Formula, Symmetry, Method, Mean atomic volume [Å^3/atom]
trigonal Ti5Nb4Pt6B18, #164, r2SCAN, 10.3